First-principles data

Ge substituting for N (GeN) in wurtzite GaN (P63mc) (charge +1, spin 1, about C3v symmetry, nucleus: Ga with 4 N at 1.92 to 1.96 Å, 4.98 Å from the atom with the most spin, mean of 6 alike) was studied in PBEsol on HSE06 geometries, where its quadrupole coupling eQVzz/h of ⁶⁹Ga equals -8.48 MHz and its net spin on the atom (in its Voronoi cell) equals 0.009 electrons.